Calculated properties

Boltzmann equation in r²SCAN+rVV10 run on ordered PtSn₀.₅Si₀.₅Se in P2₁, no. 4, temperature: 300 finished: mean lattice thermal conductivity at 300 K by the Boltzmann equation in r2SCAN = 11.00 W/(m K), lattice thermal conductivity in its worst direction at 300 K by the Boltzmann equation in r2SCAN = 9.01 W/(m K), ratio of the best direction's lattice thermal conductivity to the worst's at 300 K by the Boltzmann equation in r2SCAN = 1.41, mean width of the phonons, as a share of their frequency, at 300 K by the Boltzmann equation in r2SCAN = 0.41 %, share of the lattice thermal conductivity that is tunnelling between modes at 300 K by the Boltzmann equation in r2SCAN = 0.52 %
Boltzmann equation in r²SCAN run on ZnGa₁₂O₁₉ in R3̄, no. 148, temperature: 300 finished: mean lattice thermal conductivity at 300 K by the Boltzmann equation in r2SCAN = 7.02 W/(m K), lattice thermal conductivity in r2SCAN at 300 K in the worst direction = 6.90 W/(m K), ratio of the best direction's lattice thermal conductivity to the worst's at 300 K by the Boltzmann equation in r2SCAN = 1.06, mean width of the phonons, as a share of their frequency, at 300 K by the Boltzmann equation in r2SCAN = 1.78 %, share of the lattice thermal conductivity that is tunnelling between modes at 300 K by the Boltzmann equation in r2SCAN = 10.03 %
Boltzmann equation in r²SCAN run on Li₂MgTa₂Nb₂O₈ in P2/m, no. 10, temperature: 300, grain: 20 finished: mean lattice thermal conductivity at 300 K by the Boltzmann equation in r2SCAN = 16.71 W/(m K), lattice thermal conductivity in its worst direction at 300 K by the Boltzmann equation in r2SCAN = 5.22 W/(m K), ratio of the best direction's lattice thermal conductivity to the worst's at 300 K by the Boltzmann equation in r2SCAN = 5.15, mean width of the phonons, as a share of their frequency, at 300 K by the Boltzmann equation in r2SCAN = 1.33 %, share of the lattice thermal conductivity that is tunnelling between modes at 300 K by the Boltzmann equation in r2SCAN = 1.66 %, mean lattice thermal conductivity in r2SCAN at 300 K in grains of 20 nm = 6.5 W/(m K)
Boltzmann equation in r²SCAN+rVV10 run on ordered PbSn₀.₅Ge₀.₅Te₂ in Cm, no. 8, temperature: 300 finished: mean lattice thermal conductivity at 300 K by the Boltzmann equation in r2SCAN = 0.78 W/(m K), lattice thermal conductivity in its worst direction at 300 K by the Boltzmann equation in r2SCAN = 0.60 W/(m K), ratio of the best direction's lattice thermal conductivity to the worst's at 300 K by the Boltzmann equation in r2SCAN = 1.54, mean width of the phonons, as a share of their frequency, at 300 K by the Boltzmann equation in r2SCAN = 5.08 %, share of the lattice thermal conductivity that is tunnelling between modes at 300 K by the Boltzmann equation in r2SCAN = 29.53 %